DFT results

Within r2SCAN+U, thallium manganese plutonium chloride (TlMnPuCl6) (No. 163) is found to have a nearest neighbours (Mn–Cl) of 2.56 Å, a nearest neighbours (Pu–Cl) of 2.74 Å and a nearest neighbours (Tl–Cl) of 3.21 Å. Within DFT (r2SCAN), MgAg2Zn2 intermetallic (No. 12) is found to have a nearest neighbours (Zn–Zn) of 2.64 Å, a nearest neighbours (Ag–Zn) of 2.74 Å and a nearest neighbours (Mg–Ag) of 2.78 Å.